Simulation summary

Crystal; Space group; Case; Functional; Remark; Result
Mo2NbS2Se4; Cm, monoclinic; -; HSE06+D3(BJ); doubtful: it includes the strain energy of another functional's geometry; ΔH_f -0.9 eV atom⁻¹
strontium lead germanide (SrPbGe); Pnma, orthorhombic; -; r²SCAN; -; ΔH_f -0.4 eV atom⁻¹
FeCo3Ga4; P4/mmm; -; PET-OMat-S (machine-learned potential); -; ΔH_f -0.2 eV atom⁻¹
Sn2Pb3SSe4; I4/mmm, tetragonal; (100) facet, 4.2 Å thick film; HSEsol; -; theoretical E_g 1.9 eV
In4AuCu3AgPd3; P3m1, trigonal; -; PBEsol; -; volume 16 A^3/atom
CuGa3As2Te2; P-4m2; S substituting for As, 1 in 8; PET-OMat-S+D3(BJ) (machine-learned potential); -; substitutional energy -0.1 eV
Hf2CSe; P63/mmc; neutral Hf vacancy, 32-atom cell, from the pure elements; SevenNet-l3i5 (machine-learned potential); -; E_f 3.4 eV
IrPt7; Fm-3m; neutral Pt vacancy (next to 2 Ir and 10 Pt), 32-atom cell, Ir-rich; SevenNet-l3i5 (machine-learned potential); -; E_f 0.8 eV
Cu2Al3 intermetallic; P-3m1, trigonal; Sn_Cu center, substituted fraction x = 1/12; PET-OMat-S (machine-learned potential); -; substitutional energy 2.6 eV
rubidium silver cobalt chloride (Rb2AgCoCl6); P-3m1, trigonal; (10-10) facet, 11.8 Å thick film; PBEsol+U; doubtful: it includes the strain energy of another functional's geometry; γ_surf 0.1 J/m2
MgSc5Ni4; P4/mmm; -; MACE-MPA-0 (machine-learned potential); -; bulk elastic modulus 80 GPa
cesium palladium mercury bromide (Cs2PdHgBr6); I4/mmm, tetragonal; Cl_Br center (next to 1 Pd), substituted fraction x = 1/24; HSE06; -; substitutional energy -0.2 eV
TaTi3C2N2; R-3m, rhombohedral; -; HSE06; -; average DOS within approximately ±0.2 eV of the Fermi level 0.287 states/eV per atom
SrAsH; P21/m; (110) surface, 15.8 Å film; r2SCAN+D3(BJ)+SOC; -; theoretical lowest direct band-gap energy E_dir 1.034 eV
In2Al5GaTe4S4; Cm; -; PET-OMAD-S+D3(BJ) (machine-learned potential); -; volume 25 A^3/atom
ordered SnS1.2Se0.8; -; N_S center (site 2 of 3) in a sheet, substituted fraction x = 1/12; r²SCAN; doubtful; CBM depth below vacuum 5.6 eV
β-magnesium molybdate; -; Mn_Mo center (site 2 of 2), substituted fraction x = 1/4; SOGGA11; -; substitutional energy 3.7 eV
cubic BaF2; Fm-3m; neutral H interstitial, 24-atom cell, Ba-rich; PET-OMat-S+D3(BJ) (machine-learned potential); -; E_f 2.4 eV
Ta2CN; Cmc21, orthorhombic; (110) facet, 4.1 Å thick film; HSE03; -; WF 3.0 eV
K2TaNbO6; Cm; Zr substituting for Nb, 1 in 4; PBEsol; -; substitutional energy 0.4 eV
Ta4Cr intermetallic; -; film, in (100) orientation,, t_film ≈ 7 Å, surface ∥ parent {210}_cubic; HSE06; -; average DOS within approximately ±0.2 eV of the Fermi level 0.784 states/eV per atom
W3TaSSe7; Pm, monoclinic; V_Se[0] center (site 2 of 7), cell size N_atoms = 24; rev-vdW-DF2; -; average DOS within approximately ±0.4 eV of the Fermi level 0.222 states/eV per atom
calcium palladium silicide (Ca2Pd2Si); Fdd2, orthorhombic; V_Si[0] center, 30-atom supercell, referenced to the pure elements; MS1; doubtful: it includes the strain energy of another functional's geometry; E_f 2.3 eV
ordered In0.5Ga0.5As0.5Sb0.5; P4mm, tetragonal; (110) facet, 10.8 Å thick film; TM; -; theoretical E_g 0.0 eV